Computed values

r²SCAN+D3(BJ)-ATM predicts that the (110) surface of TiS (titanium monosulphide) (space group I4₁md) (slab thickness = 11.3 Å) has an E_vac − E_CBM of 3.08 eV.

PBE0 predicts that a Fe dopant on a Ni site (FeNi) in La₂NiRuO₆ (space group P2₁/c) (1 in every 4 substituted) has a total spin magnetic moment of the cell of 18 μB and a highest spin magnetic moment among all atomic sites of 4.081 μB.

LDA gives an Ir dopant on a Nb site (IrNb) (site 1 of 3) in NbSe₂ (niobium(IV) selenide) (space group P6̄m2) (1 in every 12 substituted) an average DOS within approximately ±0.4 eV of the Fermi level of 0.688 states/eV per atom.

r²SCAN+D3(BJ) predicts that Zr₂TaSnSe₈ (space group Pm) has an average volume per atom of 25.1 Å³ per atom.

AM05 predicts that the (010) surface of Ca6O5F (space group C2/m) (10.1 Å film) has a work function of 1.54 eV.

r²SCAN predicts that an In dopant on a Zn site (InZn) in MgTiZn₂ (space group P4/mmm) (1 in every 16 substituted) has an average DOS within approximately ±0.4 eV of the Fermi level of 0.536 states/eV per atom.

GAM gives a Cr dopant on a Rh site (CrRh) in CsCl-type RhIn (space group Pm3̄m) (1 in every 16 substituted) an average DOS within approximately ±0.4 eV of the Fermi level of 0.505 states/eV per atom, an electron spin polarization in an energy window around EF of 3.02 %, a total spin magnetic moment of the cell of 2.806 μB and a highest spin magnetic moment among all atomic sites of 3.519 μB.

TASK gives the (111) Mg₂RuH₆ surface (space group Fm3̄m) (slab thickness = 3.8 Å) an E_vac − E_CBM of 0.85 eV.

GGA-PBEsol predicts that a neutral Sb vacancy in Ba5Sb3 (space group P63/mcm) (32-atom cell) has an average DOS within approximately ±0.4 eV of the Fermi level of 0.689 states/eV per atom.

HISS gives the neutral Ge vacancy (VGe) (next to 4 Si) in Ge₃Si₇C₂ (space group P3m1) (48-atom supercell) an average DOS within approximately ±0.4 eV of the Fermi level of 0.116 states/eV per atom.

r²SCAN predicts that the neutral Br vacancy (VBr) (4-fold site) in Na₃Tl₂Br₅ (space group C2/m) (30-atom supercell) has a total spin magnetic moment of the cell of 1 μB and a highest spin magnetic moment among all atomic sites of 0.140 μB.

rVV10 gives GaGeSe (space group R3̄m) a Voigt–Reuss–Hill shear modulus of 20.51 GPa, a Hill-averaged Young's modulus of 51.85 GPa, an elastic stiffness coefficient c11 of 92.19 GPa, an elastic stiffness coefficient c12 of 26.12 GPa, an elastic stiffness coefficient c13 of 15.16 GPa and an elastic stiffness coefficient c33 of 50.36 GPa.

r²SCAN gives CaPtP (space group P2₁3) an a-axis length of 6.226 Å.

HSE predicts that an isolated sheet of Mo₄S₅Se₂Te has a computed largest energy gap near the Fermi level of 2.058 eV and a computed energy gap between occupied and unoccupied states of 2.058 eV.

HSE predicts that the (110) MnFePtNi₃ surface (space group P4mm) (slab thickness = 3.7 Å) (remark: doubtful: it includes the strain energy of another functional's geometry) has an E_surf of 1.65 J/m^2.

r²SCAN gives a Sb dopant on a Se site (SbSe) (site 4 of 6) in CaAsSe₃ (space group P1) (1 in every 18 substituted) a substitution energy E_sub of 1.41 eV.

GGA-PBEsol gives Ru6Ge2Si (space group P-62m) an average volume per atom of 13.4 Å³ per atom.

r²SCAN predicts that MnFeCoPd (space group P4mm) (remark: doubtful: it relaxed to a cell whose proportions differ from the given one's by over 8%) has an elastic stiffness coefficient c12 of 104.1 GPa, an elastic stiffness coefficient c13 of 129.8 GPa, an elastic stiffness coefficient c33 of 191.3 GPa, an elastic stiffness coefficient c44 of 112.8 GPa, a highest spin magnetic moment among all atomic sites of 3.856 μB and a ν_VRH of 0.290.

HSE predicts that the neutral Ga vacancy (VGa) (site 3 of 3) in Sr₂PtZn₃Ga₄ (space group P4̄m2) (30-atom supercell) has an average DOS within approximately ±0.4 eV of the Fermi level of 0.358 states/eV per atom.

r²SCAN+SOC gives Pd2Se3 (space group R-3c) an average DOS within approximately ±0.4 eV of the Fermi level of 0.513 states/eV per atom.

SG4 predicts that a Sr dopant on an In site (SrIn) in antiperovskite Sc₃InN (space group Pm3̄m) (1 in every 8 substituted) has an average DOS within approximately ±0.4 eV of the Fermi level of 0.696 states/eV per atom.

LDA gives a neutral Sr vacancy in Sr2SnO4 (space group Pbam) (28-atom cell) a total spin magnetic moment of the cell of 2 μB and a highest spin magnetic moment among all atomic sites of 0.419 μB.

GGA-PBEsol predicts that the neutral Ni vacancy (VNi) in RhPtNiAl₃ (space group P4mm) (24-atom supercell, referenced to the pure elements) (remark: doubtful) has a defect formation energy of 1.17 eV.

GGA-PBEsol predicts that neutral O in an interstitial position (Oᵢ) in SrScPd₂Al (space group I4̄m2) (25-atom supercell) has an average DOS within approximately ±0.4 eV of the Fermi level of 0.626 states/eV per atom.